r²SCAN predicts that VSn4 (Im-3m) has an average Bader charge of V of 0.80 e and an average Bader charge of Sn of -0.20 e.
r²SCAN gives CsTlW2O8 (P-3m1) an average Bader charge of Cs of 0.92 e, an average Bader charge of Tl of 1.90 e, an average Bader charge of W of 2.95 e and an average Bader charge of O of -1.09 e.
r²SCAN gives RaIn2F8 (C2/m) an average Bader charge of Ra of 1.79 e, an average Bader charge of In of 2.23 e and an average Bader charge of F of -0.78 e.
r²SCAN+U gives CaVF4 (C2/c) an average Bader charge of Ca of 1.69 e, an average Bader charge of V of 1.63 e and an average Bader charge of F of -0.83 e.
r²SCAN gives rhombohedral Sc2La (#166) an average Bader charge of La of -0.34 e.
r²SCAN predicts that LaScW2C3 (Cm) has an average Bader charge of La of 1.44 e, an average Bader charge of Sc of 1.69 e, an average Bader charge of W of 1.06 e and an average Bader charge of C of -1.75 e.
r²SCAN+rVV10 predicts that monoclinic NbRbI6 (#15) has an average Bader charge of Rb of 0.86 e, an average Bader charge of Nb of 1.79 e and an average Bader charge of I of -0.44 e.
r²SCAN predicts that monoclinic Sc6TeSe2S3 (#12) has an average Bader charge of Sc of 1.58 e, an average Bader charge of Te of -1.32 e, an average Bader charge of Se of -1.44 e and an average Bader charge of S of -1.76 e.
r²SCAN gives hexagonal VNb3S6 (#182) an average Bader charge of Nb of 1.54 e, an average Bader charge of V of 1.45 e and an average Bader charge of S of -1.01 e.
r²SCAN+rVV10 predicts that monoclinic IrLa6Cl11 (#12) has an average Bader charge of La of 1.80 e, an average Bader charge of Ir of -2.40 e and an average Bader charge of Cl of -0.76 e.
r²SCAN gives CoNi4Rh2Ir (P2/m) an average Bader charge of Co of 0.33 e, an average Bader charge of Ni of 0.15 e, an average Bader charge of Rh of -0.19 e and an average Bader charge of Ir of -0.55 e.
r²SCAN+rVV10 gives trigonal NbHgCsCl6 (#149) an average Bader charge of Cs of 0.91 e, an average Bader charge of Hg of 0.18 e, an average Bader charge of Nb of 2.41 e and an average Bader charge of Cl of -0.58 e.
r²SCAN gives Pd3BiSb2 (Cmcm) an average Bader charge of Pd of -0.41 e, an average Bader charge of Bi of 0.45 e and an average Bader charge of Sb of 0.39 e.
r²SCAN predicts that rhombohedral InY3O6 (#148) has an average Bader charge of Y of 2.22 e, an average Bader charge of In of 1.94 e and an average Bader charge of O of -1.43 e.
r²SCAN predicts that orthorhombic thorium selenite (Th(SeO3)2) (#33) has an average Bader charge of Th of 2.92 e, an average Bader charge of Se of 2.13 e and an average Bader charge of O of -1.20 e.
r²SCAN+U gives tetragonal SnTiMnO6 (#102) an average Bader charge of Mn of 2.07 e, an average Bader charge of Ti of 2.43 e, an average Bader charge of Sn of 2.62 e and an average Bader charge of O of -1.19 e.